DFT results

* Sc3Cu2Zn7 intermetallic (#166): r²SCAN (remark: metallic, and in good metals electrons carry most of the heat) ratio of bulk to shear moduli (K/G) 1.89, speed of sound (longitudinal) 5.19 km/s, transverse elastic wave velocity v_t 2.89 km/s, Debye sound velocity v_D 3.22 km/s, Debye temp. 383 K, κ_L,min 0.98 W/m-K
* yttrium scandium antimonide (Y5ScSb6) (#12): r2SCAN+rVV10 (remark: metallic, and in good metals electrons carry most of the heat) ratio of bulk to shear moduli (K/G) 1.63, speed of sound (longitudinal) 4.54 km/s, transverse elastic wave velocity v_t 2.64 km/s, Debye sound velocity v_D 2.92 km/s, Debye temp. 284 K, κ_L,min 0.58 W/m-K
* Ba2MgZn4Al3 intermetallic (#115): r²SCAN (remark: metallic, and in good metals electrons carry most of the heat) ratio of bulk to shear moduli (K/G) 1.67, speed of sound (longitudinal) 4.34 km/s, transverse elastic wave velocity v_t 2.50 km/s, Debye sound velocity v_D 2.78 km/s, Debye temp. 290 K, κ_L,min 0.64 W/m-K
* iridium platinum silicide (IrPtSi) (#216): r²SCAN (remark: metallic, and in good metals electrons carry most of the heat) ratio of bulk to shear moduli (K/G) 2.58, speed of sound (longitudinal) 5.06 km/s, transverse elastic wave velocity v_t 2.56 km/s, Debye sound velocity v_D 2.87 km/s, Debye temp. 346 K, κ_L,min 0.93 W/m-K
* anti-Ruddlesden-Popper Sr4Sb2O (#139): r2SCAN+rVV10 ratio of bulk to shear moduli (K/G) 1.47, speed of sound (longitudinal) 4.31 km/s, transverse elastic wave velocity v_t 2.58 km/s, Debye sound velocity v_D 2.85 km/s, Debye temp. 273 K, κ_L,min 0.54 W/m-K
* Ca2ZnF8 (P-1): r²SCAN ratio of bulk to shear moduli (K/G) 2.78, speed of sound (longitudinal) 5.45 km/s, transverse elastic wave velocity v_t 2.68 km/s, Debye sound velocity v_D 3.01 km/s, Debye temp. 379 K, κ_L,min 1.1 W/m-K
* lanthanum cobalt ruthenium silicide (La4CoRu3Si4) (#115): r²SCAN (remark: metallic, and in good metals electrons carry most of the heat) ratio of bulk to shear moduli (K/G) 1.56, speed of sound (longitudinal) 4.25 km/s, transverse elastic wave velocity v_t 2.50 km/s, Debye sound velocity v_D 2.77 km/s, Debye temp. 298 K, κ_L,min 0.67 W/m-K
* La2CoAg intermetallic (#11): r²SCAN (remark: metallic, and in good metals electrons carry most of the heat) ratio of bulk to shear moduli (K/G) 2.74, speed of sound (longitudinal) 3.01 km/s, transverse elastic wave velocity v_t 1.49 km/s, Debye sound velocity v_D 1.67 km/s, Debye temp. 168 K, κ_L,min 0.38 W/m-K
* strontium magnesium vanadium oxide (Sr3MgV2O9) (#164): r²SCAN ratio of bulk to shear moduli (K/G) 1.54, speed of sound (longitudinal) 7.43 km/s, transverse elastic wave velocity v_t 4.38 km/s, Debye sound velocity v_D 4.85 km/s, Debye temp. 638 K, κ_L,min 1.8 W/m-K
* V2RhPd3 (Pmm2): r²SCAN (remark: metallic, and in good metals electrons carry most of the heat) ratio of bulk to shear moduli (K/G) 2.47, speed of sound (longitudinal) 5.37 km/s, transverse elastic wave velocity v_t 2.75 km/s, Debye sound velocity v_D 3.09 km/s, Debye temp. 380 K, κ_L,min 1.0 W/m-K
* SrMg2Ni (Cmcm): r²SCAN (remark: metallic, and in good metals electrons carry most of the heat) ratio of bulk to shear moduli (K/G) 1.95, speed of sound (longitudinal) 4.26 km/s, transverse elastic wave velocity v_t 2.35 km/s, Debye sound velocity v_D 2.62 km/s, Debye temp. 269 K, κ_L,min 0.60 W/m-K
* ordered Zr0.5Ti0.5S2 (#164): r2SCAN+rVV10 ratio of bulk to shear moduli (K/G) 1.42, speed of sound (longitudinal) 4.66 km/s, transverse elastic wave velocity v_t 2.80 km/s, Debye sound velocity v_D 3.10 km/s, Debye temp. 334 K, κ_L,min 0.75 W/m-K